Calculated properties

Task: estimate the r2SCAN+rVV10 result for an unsupported 6-cation-layer (001) slab cleaved from ferroelectric o-Hf0.5Zr0.5O2 (Pca21) (polar axis c, Hf and Zr in alternate planes, with 1 × (Cl⁻ added on the positive face and H⁺ added on the negative face) per 26 Å² cell) (remark: not checked against measurements).
Answer: surface energy (mean of both faces, relative to the crystal and free HCl at 0 K) 1.36 J m⁻², excess energy over the bulk monoclinic (P21/c) polymorph and free HCl molecules at 0 K 412.6 meV per cation and energy of the uncleaved crystal above the bulk monoclinic phase (space group P21/c) 39.3 meV per cation

Task: estimate the r2SCAN+rVV10 result for the etch step (*Si)3Si• + HBr(g) → (*Si)3SiBr + H(g) (the dangling bond taking Br from HBr) on Si(111), with one H on each top Si atom (1.15 nm² cell).
Answer: μ_⊥(TS) − μ_⊥(initial surface) per cell, positive toward the vacuum -0.17 e Å, Hirshfeld charge on the reacting Si atom at the transition state 0.06 e, Hirshfeld charge on the reacting Br atom at the transition state -0.06 e, Hirshfeld charge on the reacting H atom at the transition state -0.02 e and change in outward dipole moment per cell after the reaction step and removal of any gaseous product, relative to the surface before the step -0.11 e Å

Q: What does ωB97M-V//ωB97X-D3(BJ) give for gas-phase CH3CH2I activation by Co(CO)3 through oxidative addition to yield Co(C2H5)I(CO)3 (remark: this method missed its lab check on transition metals' reaction enthalpies; the path may end in a higher isomer of the product)?
A: The molar reaction enthalpy Δ_rH at T = 298 K is -87.3 kJ/mol, the Gibbs free energy of the products relative to the reactants at 100 °C and 1 bar is -26.0 kJ/mol, the Gibbs free energy of the products relative to the reactants at 200 °C and 1 bar is -8.7 kJ/mol, the Gibbs free energy of the products relative to the reactants at 300 °C and 1 bar is 8.6 kJ/mol and the Gibbs free energy of the products relative to the reactants at 400 °C and 1 bar is 25.9 kJ/mol.

Q: What does r2SCAN give for an indium substitutional on aluminum in L12 scandium trialuminide in Pm-3m, cubic (remark: not checked against measurements)?
A: The minimum principal component of the elastic dipole tensor (positive = expansive) is 3.5 eV, the median of the three elastic dipole tensor eigenvalues (positive when the crystal tends to expand) is 4.4 eV and the highest principal component of the elastic dipole tensor, P_max (positive for expansion of the host) is 4.4 eV.

Task: estimate the harmonic transition-state theory on optB88-vdW//rev-vdW-DF2 result for the reaction Ti(N(CH3)2)* → Ti(CH3NCH2)* + H* on Al-terminated Al3Ti(110) (remark: the same calculation in rev-vdW-DF2 missed its lab check on barriers; the program warned about an electronic state; the barrier may be too low, as DFT didn't follow the whole path).
Answer: log10 k_fwd (s⁻¹) at 200 °C 7.6, log10 k_fwd (s⁻¹) at 300 °C 8.5 and log10 k_fwd (s⁻¹) at 400 °C 9.1

Task: estimate the ωB97X-D3(BJ) result for the gas-phase oxidative addition Mo(CH2CHCH2)Cp(CO) + SiH4 → MoH(CH2CHCH2)(SiH3)Cp(CO) (remark: the bond is only partly broken in the product).
Answer: r_Si–H (broken bond, product geometry) 1.89 angstrom, Si-H Mayer BO (cleaved bond, product) 0.24, d(Mo–Si) of the new bond in the product 2.51 angstrom, Mayer bond order of the product's new molybdenum–silicon bond 0.75, d(Mo–H) of the new bond in the product 1.71 angstrom and Mayer bond order of the product's new molybdenum–hydrogen bond 0.60

Task: estimate the PBE0-D3(BJ)//ωB97X-D3(BJ) result for gaseous Si(SiCl3)Cl (name: chloro(trichlorosilyl)silicon) (remark: not checked against measurements).
Answer: vertical electron affinity (VEA) 2.05 eV, adiabatic electron affinity E_ea 2.44 eV and vertical detachment energy (VDE) of the anion 2.73 eV

Q: What does r2SCAN+rVV10 give for a shorted capacitor of polar (Pca21) Hf0.5Zr0.5O2 (111) between Rh(111) electrodes (6 cation planes thick, ordered alloy, fcc Rh strained to fit the film, abrupt single-domain model, polarization counted from cubic fluorite, at the interface that the polarization points toward) (remark: not checked against measurements)?
A: The areal number density of film O to electrode Rh contacts is 6.6 per nm², the minimum O(film)–Rh(electrode) interatomic distance d_min is 2.02 angstrom, the average O(film)–Rh(electrode) contact distance is 2.06 angstrom, the areal number density of film Zr to electrode Rh contacts is 17.7 per nm², the minimum Zr(film)–Rh(electrode) interatomic distance d_min is 2.87 angstrom and the average Zr(film)–Rh(electrode) contact distance is 3.36 angstrom.

Task: estimate the r2SCAN result for a Ga atom (neighbours O at 1.92, 1.97, 2.00, 2.02 and 2.06 Å; H at 1.72 Å; nearest metal Ga at 2.96 Å; 1.72 Å from the defect) at interstitial H (charge -1; as H on metal; nearest metals Ga at 1.7 Å, Zn at 1.8 Å, Ga at 2.5 Å, In at 2.9 Å and In at 3.2 Å) in amorphous InGaZnO4 (cooled at 3 K/ps) (remark: such values missed their lab check; a learned potential made the glass; usually not the lowest form at this charge).
Answer: NQCC C_Q for Ga-71 -7.1 MHz and quadrupolar asymmetry 0.46

Task: estimate the r2SCAN result for the Σ3 (112) symmetric tilt grain boundary about the [1-10] axis in CsCl-type RuAl, with an interstitial O (1.15 solute atoms per nm²) (remark: not checked against measurements).
Answer: segregation energy at the most favorable site relative to the corresponding bulk RuAl site, negative if segregating -0.61 eV

Q: What does ωB97X-D3(BJ) give for gaseous Ta(SiCl3)F4?
A: The net dipole moment is 1.06 D.

Q: What does PBEsol (partly with r2SCAN force constants) + T-matrix and Boltzmann transport give for substitutional ruthenium in diamond (carbon) (neutral) (remark: the same calculation in r2SCAN missed its lab check; rough, as it's largely extrapolated to long waves; from a small supercell, whose images affect the defect strongly)?
A: The κ_L at 300 K with 1 × 10²¹ defects/cm³ is 132 W/(m·K).

Task: estimate the RPBE result for a boron substitutional on nitrogen in theta-tantalum mononitride (remark: not checked against measurements).
Answer: relaxation volume 3.8 Å^3, dE_f/dε for biaxial strain in the (001) plane, tension positive -151 meV/% and formation energy change per unit tensile strain under [100] uniaxial stress -54 meV/%

Q: What does LDA give for a 5-layer stack of MoS2 in AbA CaC BcB AbA BaB stacking (sites lettered from the bottom, anions in capitals) (remark: not checked against measurements; the LDA lacks long-range dispersion)?
A: The per-interface interlayer cohesive energy is 12.66 meV Å⁻².

Task: estimate the CCSD(T)-corrected RPA+rSE//r2SCAN+rVV10 result for SiMe3(NMe2) adsorbed on α-cristobalite SiO2(101) with 4.9 single silanols per nm² (coverage 0.61 per nm², intact) (remark: not checked against measurements).
Answer: E_slab+ads − E_slab − E_ads,free -0.88 eV

Task: estimate the ωB97M-V//r2SCAN+rVV10 result for the reaction Hf* + F* + H2(g) → HfH* + HF(g) at a top Hf atom (originally bonded to 6 F) on (100) HfF4 surface (1.52 nm² cell) (remark: not checked against measurements).
Answer: reaction energy of the ligand's uptake 2.28 eV

Task: estimate the r2SCAN + T-matrix and Boltzmann transport result for an iodine substitutional on phosphorus in indium(III) phosphide (InP) (charge +2, no free-carrier scattering, 1e20 defects/cm³) (remark: this method missed its lab check on dopants that give free carriers; the defect's scattering is probably a little low).
Answer: κ_L at 200 K 25.6 W/(m·K), κ_L at 400 K 14.8 W/(m·K) and κ_L at 600 K 10.6 W/(m·K)

Task: estimate the transition-state theory on rev-vdW-DF2//r2SCAN+rVV10 result for tricarbonyl(trimethylenemethane)ruthenium adsorbed on amorphous MoO3 with 4.1 OH per nm² (a model of molybdenum's native oxide) (1.46 nm² cell) (remark: not checked against measurements; one patch of a glass that a learned potential made).
Answer: Arrhenius E_des for intact molecular desorption at 250 °C 0.54 eV, log10 of the molecular desorption rate constant in s⁻¹ at 150 °C 10.8, log10 of the molecular desorption rate constant in s⁻¹ at 250 °C 12.0 and log10 of the molecular desorption rate constant in s⁻¹ at 350 °C 12.9

Task: estimate the LDA on r2SCAN+rVV10 geometries result for a free-standing (011) film of 8 cation layers cut from polar orthorhombic (Pca21) HfO2 (polar axis c, with 3 HCl taken up on each face per 37 Å² cell) (remark: not checked against measurements).
Answer: energy of the uncleaved crystal above the bulk monoclinic phase (space group P21/c) 48.6 meV per cation

Task: estimate the HSE06 result for a rhodium substitutional on zirconium in baddeleyite (zirconium dioxide) (net spin 1 μB at charge 0 and 0 μB at charge -1) (remark: such values missed their lab check).
Answer: energy released on relaxing charge state 0 from the equilibrium geometry of charge state -1 to its own 0.79 eV, mean number of phonons emitted (Huang–Rhys factor) on relaxing in charge state 0 from the charge -1 geometry 13, effective phonon energy at charge 0, 0/-1 configuration coordinate 51 meV, energy released on relaxing charge state -1 from the equilibrium geometry of charge state 0 to its own 0.85 eV, mean number of phonons emitted (Huang–Rhys factor) on relaxing in charge state -1 from the charge 0 geometry 14 and effective phonon energy at charge -1, 0/-1 configuration coordinate 52 meV

Q: What does optB88-vdW//r2SCAN+rVV10 give for the reaction SiH(NMe2)3 → Si(NMe2)3* + H* (SiH(NMe2)3 = tris(dimethylamino)silane) on clean W(110) (1.13 nm² cell) (remark: not checked against measurements)?
A: The adsorbed-product state energy with respect to the isolated reactants is -3.15 eV.

Task: estimate the PBEsol on HSE06 geometries result for an oxygen substitutional on arsenic in gallium(III) arsenide (GaAs) (charge 0, spin 1/2, about C3v symmetry, nucleus: Ga with 3 As at 2.46 Å, with the most spin) (remark: this charge is never the stable one).
Answer: atomic spin population (Voronoi partitioning) 0.290 electrons

Task: estimate the scalar-relativistic MP2 result for a free pair of neutral sulfur and tin atoms (lowest electronic state found, classical scattering by the repulsive part of the potential, by centre-of-mass energy) (remark: not checked against measurements).
Answer: momentum-transfer cross section at 100 eV 4.12 Å², momentum-transfer cross section at 300 eV 2.48 Å², momentum-transfer cross section at 1000 eV 1.31 Å² and momentum-transfer cross section at 3000 eV 0.631 Å²

Q: What does LDA on r2SCAN geometries give for 1/2[1-10](111) slip in boron nitride (BN) in F-43m, cubic (in the shuffle set, under 3% compressive strain along the plane's normal, counting the work against that constant stress) (remark: not checked against measurements)?
A: The γ_us (normal and lateral relaxation) is 7395 mJ/m².

Q: What does r2SCAN+rVV10//rev-vdW-DF2 give for CH3CC(O)CHC* dissociation into CH3C* and CCHCO* on Ru(0001) (remark: not checked against measurements)?
A: The ΔE_rxn (species adsorbed separately) is -0.89 eV.

Q: What does PBEsol give for Zr5Sb3As in P63/mcm (r2SCAN structure)?
A: The ballistic-limit conductance per cross-sectional area, current crossing the (0001) plane is 0.502 ×10¹⁵ S/m², the ballistic-limit conductance per cross-sectional area, current crossing the (10-10) plane is 0.350 ×10¹⁵ S/m², the ballistic-limit conductance per cross-sectional area, current crossing the (11-20) plane is 0.353 ×10¹⁵ S/m² and the ballistic-limit conductance per cross-sectional area, current crossing the (10-11) plane is 0.457 ×10¹⁵ S/m².

Task: estimate the DD-PBE0 result for interstitial O in non-crystalline Ga-Zn oxide of metal ratio Ga:Zn = 1:2 (at a site where it rests at charge 0 as a peroxide ion, with O bonded to Zn at 1.92 Å, Zn at 2.08 Å, and O bonded to Ga at 1.88 Å, Zn at 2.03 Å) (remark: a learned potential made the glass; not checked against measurements, and a related check on crystals missed; one site in one model; includes a lasting rearrangement of the glass).
Answer: (2−/0) defect level below the bottom of the conduction band 1.84 eV and (2−/0) defect level above the top of the valence band 1.94 eV

Q: What does r2SCAN-D4//ωB97X-D3(BJ) give for gaseous AlOF2 (name: difluorooxoaluminium) (remark: not checked against measurements)?
A: The vertical IE is 12.62 eV, the adiabatic ionization potential is 12.04 eV, the vertical electron affinity (VEA) is 2.87 eV, the adiabatic electron affinity E_ea is 3.30 eV and the vertical detachment energy (VDE) of the anion is 3.73 eV.

Task: estimate the r2SCAN+rVV10 result for one Co adatom on Co(0001) with substitutional Cu at x = 0.25 in the first atomic layer (remark: this method missed its lab check on metal adatoms; the added element's arrangement is assumed).
Answer: adsorption energy referenced to the isolated gas-phase atom (negative if bound) -3.906 eV

Task: estimate the LAK on r2SCAN geometries result for an In atom (bonded to 5 O; to 6 O without the defect; 2.67 Å from the defect) at an O vacancy holding one H (charge -1; as H on metal; the missing O was bonded to 2 In, 1 Ga and 1 Zn; nearest metals Zn at 1.8 Å, In at 1.8 Å, Zn at 2.5 Å, In at 2.7 Å and In at 3.5 Å) in amorphous In-Ga-Zn oxide (In:Ga:Zn = 4:1:1) (remark: such values missed their lab check, which had only other elements; a learned potential made the glass; it may ionize in a larger cell; metals trap two of the electrons, and in HSE06 such forms are almost never as stable as charge +1).
Answer: quadrupole coupling constant C_Q of ¹¹⁵In 203 MHz

Q: What does PBEsol on r2SCAN geometries give for a sodium substitutional on tungsten in tungsten carbide (WC) in P-6m2, hexagonal (rich limits set by the pure elements or spontaneous vacancies, ignoring other compounds) (remark: not checked against measurements; may not be converged with the cell's size)?
A: The solution energy of Na under W-rich conditions, relative to bulk Na is 6.70 eV and the solution energy of Na under C-rich conditions, relative to bulk Na is 6.21 eV.

Task: estimate the PBE0-D3(BJ)//ωB97X-D3(BJ) result for the gas-phase dissociation PH2(NEt2) → PH(NEt2) + H (remark: not checked against measurements).
Answer: bond strength (BDE, 0 K) 2.96 eV